When a free-standing 1.31 nm diameter [111] nanowire of Al3Sc (Pm-3m) (56 atoms per repeat, as Al42Sc14, 300 K, current along the wire) is calculated with r²SCAN (remark: not checked against measurements), the ballistic conductance at E − EF = -0.2 eV is 4.24 G₀, the ballistic conductance at E − EF = -0.1 eV is 4.37 G₀, the ballistic conductance at E − EF = +0.1 eV is 2.99 G₀ and the ballistic conductance at E − EF = +0.2 eV is 2.07 G₀.
We ran LAK on r2SCAN geometries on an O atom (bonded to 2 Ga and 2 Zn; 3.12 Å from the defect) at an O vacancy holding one H (charge -1; as H on metal; the missing O was bonded to 2 Ga and 2 Zn; nearest metals Ga at 1.3 Å, Zn at 1.8 Å, Zn at 2.1 Å, Zn at 3.2 Å and Zn at 3.4 Å) in a-Ga-Zn-O (cation ratio Ga:Zn = 1:1) (remark: such values missed their lab check; a learned potential made the glass; metals trap two of the electrons, and in HSE06 such forms are almost never as stable as charge +1) and found that its oxygen-17 quadrupolar coupling C_Q is -1.83 MHz.
When the 8-formula-unit anatase TiO₂ cell containing 2 substitutional Ga_Ti and 2 interstitial Li_i (lowest in energy of the arrangements tried, relaxed to σij = 0, P1̄ space group, indexed on the ideal anatase cell with a ≤ b) is calculated with LDA (remark: the same calculation in PBEsol on the r2SCAN+rVV10 structure missed its lab check), the ion-clamped dielectric constant in the a direction is 6.19, the high-frequency dielectric constant along b is 5.81 and the ε^∞_cc is 5.53.
When the reaction Si-H* + Si3H8 → Si-SiH(SiH3)2* + H2 on Si(100)-(2×1):H with one H per dimer atom (1.18 nm² supercell) is calculated with HSE06-D3(BJ)//r2SCAN+rVV10 (remark: not checked against measurements), the energy of the adsorbed products relative to the separated reactants is -0.80 eV, the overall energy change of reaction from isolated reactants to isolated products is -0.71 eV and the reaction energy for desorption of the gaseous product is 0.09 eV.
We ran optB88-vdW//rev-vdW-DF2 on the reaction Ru(PhEt)(chd)* → Ru(cyclo[C(CHCH3)CHCHCHCHCH])(chd)* + H* on Ru(0001) precovered with 1.3 PhEt per nm² (1.59 nm² cell, PhEt: ethylbenzene, chd: 1,3-cyclohexadiene) (remark: the same calculation in rev-vdW-DF2 missed its lab check on clean surfaces' barriers) and found that its intrinsic activation energy of the surface step, from the adsorbed reactant is 0.49 eV and its coverage-induced shift of the transition-state energy from its clean-surface value, both relative to the gas phase is 0.59 eV.
We ran RPBE on Cl substituting for Al at the Σ9 (221)[11̄0] symmetric tilt grain boundary in CsCl-type RuAl (1 solute atom per 0.80 nm²) (remark: not checked against measurements) and found that its change in Griffith work of interfacial separation per solute atom (Rice-Wang, negative if embrittling), solute kept at the site where cleavage finds it is -2.75 eV.
We ran HSE06-D3(BJ)//r2SCAN+rVV10 on the etch step (*NH)(*O)2SiF + HF(g) → (*O)2SiF2···*NH2 (HF adding across the Si-N back bond; NH in place of one of the site's O neighbours) on OH-terminated α-cristobalite SiO₂(101) (4.9 single silanols/nm²) (1.63 nm² surface cell) (remark: not checked against measurements) and found that its adsorption energy before reaction (negative if bound) is -0.45 eV, its reaction energy from the separated reactants to the product is -0.36 eV and its product energy relative to the isolated reactants, at the most favourable site found is -0.46 eV.
We ran DD-PBE0 on HSE06 geometries on N on O's site next to N on O's site in bixbyite In2O3 (Ia-3) (charge +3, spin 1/2, about C1 symmetry, nucleus: In with 5 O at 2.09 to 2.18 Å, 3.58 Å from the atom with the most spin) (remark: the isotropic part lacks core polarization) and found that its isotropic hyperfine coupling constant a_iso for ¹¹⁵In is 9.91 MHz and its anisotropic ¹¹⁵In hyperfine interaction constant b (A∥ = a + 2b) is 1.77 MHz.
When a surface Ta atom (bonded to 5 N, and to N of the adsorbate; 0.5 Å below the adsorbate-free surface's top heavy atom; one of 2 alike) beside intact adsorbed NH2 on distorted cubic TaN(100) without adsorbates (θ = 0.65 nm⁻²) is calculated with r2SCAN ΔSCF on r2SCAN+rVV10 geometries (remark: its lab check passed, but had no case like this; the thin slab distorts; the surface is metastable, as it has a lower form; the slab is probably too thin, so it may be 0.4 eV off), the ΔBE(Ta 4f7/2) vs. the substrate peak is -0.24 eV, the ΔBE_initial(Ta 4f7/2) vs. substrate peak is -0.34 eV and the final-state contribution to the Ta 4f7/2 core-level shift relative to the substrate peak is 0.10 eV.
We ran ωB97M-V//ωB97X-D3(BJ) on the gas-phase dissociation GeMe(OH)3⁺ → GeMe(OH)2 + OH⁺ (remark: not checked against measurements) and found that its energy change on dissociation at 0 K is 7.32 eV.
When wurtzite BeO containing 25 at.% magnesium relative to total cations (unstressed single-domain crystal, disorder represented by a single Be₃₆Mg₁₂O₄₈ quasirandom cell) is calculated with r²SCAN (remark: not checked against measurements), the stress-form piezoelectric constant (e33) is 1.28 C/m², the stress-form piezoelectric constant (e31) is -0.54 C/m², the stress-form piezoelectric constant (e15) is -0.18 C/m² and the e31,f piezoelectric coefficient of a substrate-clamped film is -1.02 C/m².
When gaseous SiCl(NH2)3 is calculated with PBE0-D3(BJ), the permanent electric dipole moment is 2.43 D, the highest occupied molecular orbital (HOMO) energy is -7.21 eV, the calculated ΔE_HOMO-LUMO is 6.79 eV, the E_ZPE is 214.4 kJ/mol, the standard molar entropy S°_m(298 K) is 355 J/(mol K) and the harmonic frequency of the mode with the highest IR intensity is 1570 1/cm.
When a free-standing (001) film of 8 cation layers cut from tetragonal (P42/nmc) HfO2 (indexed on a 3.6 × 3.6 × 5.2 Å cell, in-plane lattice relaxed, with areas as cut, bare) is calculated with LDA on r2SCAN+rVV10 geometries (remark: not checked against measurements; the film left that phase as it relaxed, and what it became depends on the search), the surface excess energy per unit area relative to the parent crystal, averaged over both sides is 1.156 J/m2, the energy with respect to the bulk monoclinic (P21/c) phase is 343.9 meV per cation and the abs. face-to-face vacuum-level offset is 0.00 eV.
We ran ωB97X-D3(BJ) on gaseous MoCl4(OtBu)⁻ (triplet, anion of: (tert-butoxo)tetrachloromolybdenum) and found that its zero-point energy is 3.579 eV.
When the F–Na pair (neutral atoms, isolated) (lowest-lying state found, unrestricted orbitals) is calculated with scalar-relativistic Hartree-Fock (remark: unlike r2SCAN's), the 2M_S at R = 0.125 Å is 2, the 2M_S at R = 0.35 Å is 4, the 2M_S at R = 0.4 Å is 2, the 2M_S at R = 0.45 Å is 2 and the 2M_S at R = 0.5 Å is 2.
We ran DD-PBE0 on HSE06 geometries on V_{C} in 4H-SiC (4H polytype, charge -1, spin 1/2, on the quasi-cubic site of C, about Cs symmetry, nucleus: C with 4 Si at 1.87 to 1.93 Å, 1.93 Å from the atom with the most spin, mean of 2 alike) and found that its ¹³C Fermi contact term a is 39.1 MHz, its b(¹³C) (where A∥ = a + 2b) is 4.94 MHz and its net unpaired spin inside the atomic Voronoi polyhedron is 0.057 electrons.
When bond cleavage in CH₃C(C)CH₃* yielding CH₃C(C)CH₂* and H* on the Mo/N-terminated (001) facet of β-phase Mo₂N is calculated with rev-vdW-DF2 (remark: not checked against measurements), the surface reaction energy ΔE, each adsorbate in its own cell is -0.11 eV.
When a-InGaZnO (In:Ga:Zn = 4:2:3) with one O atom replaced by F (nearest neighbors of the original O atom: Ga (1.88 Å), Zn (2.05 Å), Zn (2.06 Å), In (2.41 Å)) is calculated with HSE06 (relaxed in HSE06) (remark: a learned potential made the glass; not checked against measurements; one site in one model), the ΔE_rxn of O vacancy filling (½F₂ reference, charge 0 → +1, EF = EC, negative when favored) is -4.32 eV and the ΔE_rxn of O vacancy filling (½F₂ reference, charge +2 → +1, EF = EC, negative when favored) is -4.84 eV.
We ran r²SCAN on an O atom (bonded to 3 Ga; 3.90 Å from the defect) at an O vacancy (charge +2; the missing O was bonded to 3 Ga; nearest metals Ga at 2.3 Å, Ga at 2.4 Å, Ga at 2.7 Å, Ga at 3.0 Å and Ga at 3.3 Å) in Ga₂O₃ (amorphous) (remark: such values missed their lab check; a learned potential made the glass) and found that its oxygen-17 quadrupolar coupling C_Q is -5.73 MHz and its quadrupolar asymmetry is 0.44.
When the gas-phase reaction GeMe3(OEt) → GeHMe3 + MeCHO is calculated with r2SCAN-D4//PBE0-D3(BJ) (remark: not checked against measurements), the molar enthalpy of reaction, Δ_rH_m, at 298 K is 105.7 kJ/mol.
When Y_{Zr} in ordered Hf₀.₅Zr₀.₅O₂ (Pc, monoclinic) (polar orthorhombic phase, Hf and Zr in alternate (001) planes, charge -1, atom: Hf with 7 O at 2.04 to 2.28 Å, 3.7 Å from the defect) is calculated with PBEsol ΔSCF on r2SCAN geometries (remark: such values missed their lab check, which had only other elements; the frozen core may make Hf's shifts 10 to 20% too large), the Hf 4f core-level shift relative to the perfect crystal is -0.23 eV.
We ran HSE06 on an N dangling bond (backed by three Ga) near the interface of Si3N4 on the polar faces of GaN (1.0 Å into the GaN from interface 2, the N face, (000-1), of GaN against Si3N4, total charge +1, reaction: N-H + H on an anion → bare N + H2) (remark: one path at one site in one model; the bonds that change differ from those named; the H2 is bound to the site; the path dips below its start; a lower spin state wasn't relaxed; not checked against measurements) and found that its initial-state energy relative to an isolated neutral dangling bond, gas-phase H₂ and a hole at the valence-band maximum of GaN is -5.28 eV.
We ran LC-ωPBE-D3(BJ)/SMD//B3LYP-D4 with no outer waters on the ligand exchange [Si(C₂HO₄)(OH)₃(H₂O)] + C₂H₂O₄ → [Si(C₂O₄)₂(H₂O)₂] + 2 H₂O in water (ligand, in any protonation state: oxalate) (remark: not checked against measurements, and ωB97M-V/SMD's mean absolute error on binding constants is 8.1 log units) and found that its decimal logarithm of the equilibrium constant K at 25 °C is 2.4.
We ran r2SCAN+rVV10 on Al₀.₆₇Sc₀.₃₃N:Gd (16.7 cat%), layered hexagonal structure with the layers fixed flat (stress-free, Al₂₄Sc₁₆Gd₈N₄₈ SQS supercell, one configuration) (remark: not checked against measurements) and found that its unit-cell parameter a is 3.543 Å and its unit-cell edge c is 4.520 Å.